Calculated properties

Formula  Symmetry  Case  Method  Remark  Result
fluorite CaF2  -  chlorine-for-fluorine substitution (ClF)  DFT (r2SCAN)  -  number of unpaired electrons per defect of charge +4 0.0; number of unpaired electrons per defect of charge +2 0.0; number of unpaired electrons per defect of charge +1 1; number of unpaired electrons per defect of charge 0 0.0; on-site magnetic moment of Cl in the +1 charge state, integrated over the PAW sphere 0.50 μB
clean (110) face of SnO2 in the tetragonal rutile structure  -  etch step CH3F(g) → CH3 (on 1 O) + F (on 1 Sn) (CH3F breaking its C-F bond), periodic slab with a lateral area of 1.29 nm²  rev-vdW-DF2//r2SCAN+rVV10  not checked against measurements; sensitive to the slab's thickness  reactant adsorption energy (negative if bound) -0.73 eV; energy of the product state with respect to the non-interacting reactants -1.95 eV
the aqueous reaction HF + Si(OH)3(OSiF(OH)2) → SiF2(OH)2 + Si(OH)4  -  undissociated molecules at 1 mol/L in pure water, no explicit solvent  ωB97M-V/SMD//B3LYP-D4  checked against only a few measurements; the continuum hydrates HF too weakly  reaction Gibbs energy ΔrG at 25 °C -26.9 kJ mol⁻¹; electronic reaction energy -18.4 kJ mol⁻¹
*Ru(C2H5)Cl3 → *RuCl3 + *C2H5 on the Al-terminated (100) facet of RuAl  -  -  rev-vdW-DF2  this method missed its lab check  intrinsic activation energy of the surface step, from the adsorbed reactant 1.43 eV
4-cation-layer free-standing (10-10) slab of hexagonal wurtzite AlN (P63mc)  -  clean surface  r2SCAN+rVV10  not checked against measurements  average bond distance in metal layer 1 counting inward from the surface (mean of top and bottom) 1.840 Å; average bond distance in metal layer 2 counting inward from the surface (mean of top and bottom) 1.887 Å
NH adsorbed on N/Ti-terminated TiN(100)  -  simulation cell of 1.07 nm² in the surface plane  rev-vdW-DF2  the surface itself rearranges  Φ at 8.4 adsorbates per nm² 4.21 eV; average net Bader charge on each adsorbate at 8.4 nm^-2 -0.69 e; Φ at 9.3 adsorbates per nm² 4.42 eV; average net Bader charge on each adsorbate at 9.3 nm^-2 -0.69 e
Cl-covered Si(001)-2×1  -  reaction PH3(g) + Cl* → PH2* + HCl(g) (exchange with a surface group; the two bonds swap partners) at a surface Ge atom next to Ge, 2.36 nm² cell  r2SCAN+rVV10  not checked against measurements; includes a rearrangement after desorption  overall energy barrier including desorption (largest rise from any state to a later one) 0.66 eV
cubic In2O3  -  cobalt-for-indium substitution (CoIn), charge 0, spin 2, on the In site with 6 O at a mean 2.18 Å, about S6 symmetry, nucleus: In with 6 O at 2.13 to 2.24 Å, 3.81 Å from the atom with the most spin, mean of 6 alike  PBEsol on HSE06 geometries  -  site spin magnetisation (Voronoi-cell integration) 0.004 electrons
monoclinic ZrO2  -  chlorine-for-oxygen substitution (ClO), net charge -1, at the O lattice position having 3 Zr atoms 2.05 to 2.16 Å away  DFT (r2SCAN)  -  O Bader charge averaged over 2 atoms located 2.8 Å from the center of the defect -1.34 e; O Bader charge (one atom, 2.9 Å from the defect center) -1.36 e; Bader charge on a single O atom at 3.0 Å from the defect centre, the lower of 2 distinct values there -1.36 e; q_Bader(O) for one atom 3.0 Å from the defect center (higher of 2 distinct values at this distance) -1.30 e; O Bader charge (one atom, 3.1 Å from the defect center) -1.36 e; Zr Bader charge (one atom, 3.2 Å from the defect center) 2.64 e
gas-phase dissociative electron attachment e⁻ + BEt → B + C2H5⁻  -  -  ωB97M-V//ωB97X-D3(BJ)  not checked against measurements  thermochemical reaction threshold ΔE(0 K) 4.08 eV
amorphous multicomponent oxide with In, Ga and Zn cations in a mole ratio of 1:1:2  -  O atom (bonded to 1 Ga and 2 Zn at 1.87 to 1.90 Å), pristine, quenched model 6  HSE06 on r2SCAN geometries  such values missed their lab check; a learned potential made the glass  C_Q (e²qQ/h) of ¹⁷O 4.81 MHz
single gas-phase pair of neutral Ca and Ge atoms  -  unrestricted formalism, lowest electronic state obtained  scalar-relativistic MP2  unlike r2SCAN's  2M_S at R = 0.9 Å 0.00
NH2* on Ir(111) at an acac precoverage of 1.9 nm⁻²  -  1.61 nm² cell, acac: acetylacetonate  rev-vdW-DF2  -  Bader net charge Q_ads -0.21 e; adsorption-induced work function change -0.15 eV; highest harmonic vibrational frequency of the adsorbate 3423 cm-1
Si2N2O  Cmc21  hydrogen–carbon complex (H_i–C_N), charge state 0, C1 symmetry  RPBE at r2SCAN's lattice  -  length of the defect's H-C bond 1.106 Å
Ti(0001) with 5.1 Cl per nm² on its terrace  -  etch step *TiCl2 + *Cl → TiCl3(g) (the Ti is an adatom, and takes Cl from the terrace), 1.19 nm² cell  transition-state theory on RPBE//r2SCAN+rVV10  not checked against measurements; a higher saddle may lie on the way; its electronic state is in doubt; r2SCAN+rVV10's magnetism here may be an artefact; the products lie above the transition state  log10 of the first-order rate constant k (s⁻¹) for crossing the barrier at 25 °C 7.9; log10 of the first-order rate constant k (s⁻¹) for crossing the barrier at 250 °C 10.0; log10 of the first-order rate constant k (s⁻¹) for crossing the barrier at 600 °C 11.1
α-BiLi  -  -  DFT (r2SCAN)  not checked against measurements  open-sheet share of the Fermi surface area 80 %; contribution of closed hole sheets to the total Fermi surface area 20 %
aqueous conversion of [Co(OH)2(H2O)4] (octahedral, quartet) to [Co(OH)2(H2O)2] (tetrahedral, quartet)  -  any H2O consumed or released counted as liquid water  LC-ωPBE-D3(BJ)/SMD//B3LYP-D4 with no outer waters  not checked against measurements  Gibbs energy change under standard-state conditions at 25 °C -25.3 kJ mol⁻¹
pristine Cu(100)  -  ordered monolayer of the thiol C11H24S (R-SH → RS* + ½ H2, R = undecyl), areal density 4.51 nm⁻², 2-molecule supercell  optB88-vdW on rev-vdW-DF2 geometries  not checked against measurements; noisy by about 0.05 eV  bare-surface work function Φ0 4.85 eV
amorphous In-Ga oxide (In:Ga = 1:2)  -  O atom (neighbours Ga at 1.96 Å (which has 5 O), Ga at 2.02 Å (5 O), In at 2.14 Å (5 O), Ga at 2.24 Å (6 O)), defect-free, quenched sample 1  LAK ΔSCF on r2SCAN geometries  not checked against measurements; a learned potential made the glass  oxygen 1s core-level binding energy minus its mean value in the film without defects 0.48 eV
first transition state in the aqueous cleavage of the Si-C bond of Si(OH)3-CH2SiH3 (a cluster model of SiC or SiCO) by HF2⁻  -  6 further explicit waters, etchant at 1 mol/L, associative path; at this point: Si-F forms  B3LYP-D4/C-PCM  -  Si(central)–C(leaving) bond length 1.858 Å; imaginary frequency magnitude 163 cm-1; d(Si–F) of the forming bond 2.239 Å; angle between the forming bond and the leaving-group bond 85 °
breaking of the W–O bond in the WO3 model compound WO2(OH)-OWO2OH by ethanoic acid under aqueous conditions  -  3 added explicit waters, c(etchant) = 1 mol/L, via initial addition of the new group to the metal  ωB97M-V/SMD//B3LYP-D4  this method missed its lab check; includes the metal's uptake of water; the metal may hold too few waters; forms with a further bridge, which can be much lower, were left out  E_elec(RC) rel. to isolated reactants -109.8 kJ mol⁻¹; electronic energy of the first saddle point (W–O bond formation) measured from the separated reactants -65.3 kJ mol⁻¹; electronic energy of intermediate I1 (bond retained, non-aqua ligand newly attached to the metal) measured from the separated-reactant limit -98.3 kJ mol⁻¹; ΔE(TS2, H transfer) relative to separated reactants -76.2 kJ mol⁻¹; electronic energy change from separated reactants to the second intermediate, in which the metal has gained a ligand other than water and the bond is still intact -86.7 kJ mol⁻¹; electronic energy ΔE of the product complex referenced to the free reactants -60.0 kJ mol⁻¹
freestanding (010)-oriented Hf0.5Zr0.5O2 thin film 6 cation layers thick, cut from the ferroelectric orthorhombic Pca2_1 phase  -  polarization along c, alternating Hf and Zr planes, 1 O replaced by NH per 27 Å² cell on each surface  r2SCAN+rVV10  not checked against measurements; sensitive to the arrangement of H; the k-mesh can miss a band edge  ionization energy of the surface with the higher vacuum level 5.78 eV; ionisation potential referenced to the lower of the two faces' vacuum levels 5.74 eV; EEA on the high-vacuum-level side of the film 2.74 eV; electron affinity relative to the lower of the film's two vacuum levels 2.71 eV; calculated band gap Eg (counting any surface states) 3.03 eV
monoclinic HfO2  -  sulfur-for-oxygen substitution (SO), charge +1, spin 1/2, on the O site with 3 Hf at a mean 2.08 Å, about C1 symmetry, nucleus: O with 3 Hf at 2.06 to 2.23 Å and 1 S at 2.35 Å, 2.35 Å from the atom with the most spin  hybrid DFT (HSE06)  this charge is never the stable one  Fermi contact hyperfine coupling a_iso of ¹⁷O -52.7 MHz; ¹⁷O axial hyperfine parameter b with A∥ = a + 2b -45.4 MHz; ¹⁷O quadrupole coupling constant -3.09 MHz; η 0.31; site spin magnetisation (Voronoi-cell integration) 0.269 electrons; s-orbital spin population in the atom's PAW sphere 0.008 electrons
the reaction Zn(C2H5)2F* → Zn(C2H5)F* + C2H5* on Ru(0001)  -  -  r2SCAN+rVV10//rev-vdW-DF2  this method puts whole depositions too far uphill  ΔE of reaction with adsorbates at infinite separation -0.31 eV
initially bare amorphous Al2O3, after replacing 7.2 O per nm² by 2 Cl each  -  1.11 nm² cell  rev-vdW-DF2//r2SCAN+rVV10  a rebuilt layer, which a real surface needn't reach; one patch of a glass that a learned potential made  surface-modification-induced change in vacuum level relative to the electrostatic potential at the slab center 1.72 eV
single gas-phase pair of neutral Zn and Pd atoms  -  lowest potential curve found, separated-atom asymptote set to zero  scalar-relativistic r2SCAN  not checked against measurements  energy relative to the separated atoms at R = 0.7 Å 615.4 eV; energy relative to the separated atoms at R = 0.8 Å 369.3 eV; energy relative to the separated atoms at R = 0.9 Å 230.4 eV; energy relative to the separated atoms at R = 1 Å 145.7 eV; energy relative to the separated atoms at R = 1.1 Å 92.43 eV; energy relative to the separated atoms at R = 1.2 Å 58.29 eV
the reaction Mo(NH)F* → MoF* + NH* on Mo/N-terminated β-Mo2N(001)  -  -  rev-vdW-DF2  this method missed its lab check; the barrier may be far too high, as the path may not begin at the reactant's lowest pose  intrinsic activation energy of the surface step, from the adsorbed reactant 1.22 eV
diamond cubic Si  Fd-3m  O on Si's site, charge 0, C2v symmetry, local vibrational mode: the 2nd highest of 2, mostly of atoms other than the defect's O  DFT (r2SCAN)  -  change in harmonic vibrational frequency upon ¹⁸O labeling of the ¹⁶O atom of the defect -2.6 cm-1
H interstitial near the nitrided SiO2/4H-SiC interface on the polar faces  -  Si-face 4H-SiC(0001) with nitrided SiO2, in the amorphous SiO2 3.5 Å from interface 1, coordinated to 1 O at charge +1 and 1 Si at charge -1  hybrid DFT (HSE06)  one site in one model  total spin magnetisation in charge state 0 1 μB; IAO atomic charge of H for the defect in charge state 0 0.00 e; largest local magnetic moment by Hirshfeld analysis, on H, charge state 0 0.86 μB
a Ga dangling bond (backed by three N) near the interface of Al2O3 on Al0.25Ga0.75N(0001)  -  0.9 Å into the Al0.25Ga0.75N from interface 1, the Ga face, (0001), of Al0.25Ga0.75N against Al2O3, total charge 0, reaction: Ga• + NH3 → Ga-NH2 + H  r2SCAN+rVV10  one path at one site in one model; the released atom ends up bonded, not free; not checked against measurements  ΔETS vs. DB⁰ + NH3(g) 1.70 eV; relative energy of the final state (zero: separated neutral dangling bond and NH3 gas molecule) 1.32 eV
bare molybdenum(110) versus amorphous SiO2, OH coverage 4.1 nm⁻²  -  initial uptake of tricarbonyl(trimethylenemethane)ruthenium after the inhibitor ethanol (100 Pa; a full layer wherever it stays), under 10 Pa of precursor  transition-state theory on optB88-vdW//r2SCAN+rVV10 (no better than guessing on published processes)  r2SCAN+rVV10 missed its lab check on sticking probabilities; first steps on ideal surfaces, not a film's selectivity; one patch of a glass that a learned potential made; the limits are for a further step that takes 1 s or no time; the reference surface relaxed to a lower form; the slab has a lower form; this approach missed its lab check on selectivity; uptake on Mo(110) is rough  lower limit of log10 of the uptake-rate ratio Mo(110)/SiO2 at 250 °C -4.6; lower limit of log10 of the uptake-rate ratio Mo(110)/SiO2 at 350 °C -4.0; upper bound for the uptake rate on Mo(110) relative to that on SiO2, as log10, at 250 °C -2.3; upper bound for the uptake rate on Mo(110) relative to that on SiO2, as log10, at 350 °C -0.1
amorphous InGaZnO4 of low density (5.53 g/cm³)  -  In atom (with a share of the trapped electrons; neighbours O at 2.07, 2.17, 2.25 and 2.40 Å; nearest metal In at 2.92 Å; 3.01 Å from the defect) at interstitial H (charge -1; as a hydroxyl; nearest metals In at 2.5 Å, In at 2.7 Å, Zn at 2.7 Å, In at 2.7 Å and In at 2.9 Å)  LAK on r2SCAN geometries  such values missed their lab check, which had only other elements; a learned potential made the glass; metals trap two of the electrons, and in HSE06 such forms are almost never as stable as charge +1; includes a lasting rearrangement of the glass  ¹¹⁵In quadrupole coupling C_Q (eQV_zz/h) -187 MHz; quadrupole asymmetry parameter η 0.74